Sr₄IrRuO₈ [Cmmm]
functional: HISS
remark: doubtful: it includes the strain energy of another functional's geometry
mixing energy relative to Sr₂RuO₄ and Sr₂IrO₄ in the I4/mmm structure: -92.39 meV per atom